Simulation summary

Crystal & System & Method & Remark & 0/-1 trap level above the valence band edge of 4H-SiC [eV] \\
\hline
near-interface C interstitial in the nitrided SiO2/4H-SiC(11-20) stack & 2.3 Å into the 4H-SiC from interface 2, bonded to 1 C + 1 N + 1 Si at charge +2, bonded to 4 Si at charge -1 & HISS & one site in one model; the defect moves or rebonds away from this site; its depth differs with its charge; the same calculation in HSE06 missed its lab check & 3.44 \\